When MoSi2-type Ti2Pd (space group I4/mmm) (+0.75% biaxial strain in the (001) plane) is calculated with DFT (PBEsol) (remark: without LO-TO splitting), the top zone-centre optical mode is 314 1/cm. When SnTiY (space group P4/nmm, no. 129) is calculated with DFT (r2SCAN) (remark: without LO-TO splitting), the top zone-centre optical mode is 227 1/cm. We ran MS2 on rock-salt rubidium hydride (remark: without LO-TO splitting) and found that its top zone-centre optical mode is 437 1/cm. We ran DFT (PBEsol) on MgCdSe2 (space group R-3m) (remark: without LO-TO splitting) and found that its top zone-centre optical mode is 248 1/cm.